rhombohedral Cd₂Hg₂ZnS₅ (space group R3m), +1.5% biaxial strain in (0001), no Poisson relaxation by Stillinger-Weber (force field) (remark: without LO-TO splitting) → highest Γ-point phonon frequency 427 cm^-1